| crystal | space group | functional | result |
|---|---|---|---|
| rhombohedral PbBi6O12 | R-3, no. 148 | r²SCAN | mean Bader charge (Pb) 2.16 e; mean Bader charge (Bi) 2.03 e; mean Bader charge (O) -1.19 e |
| cubic Na2SiH6 | Fm-3m, no. 225 | r²SCAN | mean Bader charge (Na) 0.89 e; mean Bader charge (Si) 2.83 e; mean Bader charge (H) -0.77 e |
| tetragonal Ca2IrAuC | P4/mmm, no. 123 | r²SCAN | mean Bader charge (Ca) 1.45 e; mean Bader charge (Ir) -0.51 e; mean Bader charge (Au) -1.10 e; mean Bader charge (C) -1.28 e |
| Mo2AsS2 | P21/m | r²SCAN | mean Bader charge (Mo) 1.06 e; mean Bader charge (As) -0.65 e; mean Bader charge (S) -0.74 e |
| TiFe2Ni9 | P4/mmm | r²SCAN | mean Bader charge (Ti) 1.45 e; mean Bader charge (Fe) 0.54 e; mean Bader charge (Ni) -0.28 e |
| rhombohedral Zn3SnSb3 | R-3, no. 148 | r2SCAN+rVV10 | mean Bader charge (Zn) 0.29 e; mean Bader charge (Sn) 0.54 e; mean Bader charge (Sb) -0.47 e |
| cubic TiIrBi | F-43m, no. 216 | r²SCAN | mean Bader charge (Ti) 1.48 e; mean Bader charge (Ir) -1.63 e; mean Bader charge (Bi) 0.15 e |
| rhombohedral Sc8CP3Te4 | R-3m, no. 166 | r²SCAN | mean Bader charge (Sc) 1.65 e; mean Bader charge (C) -2.31 e; mean Bader charge (P) -1.93 e; mean Bader charge (Te) -1.27 e |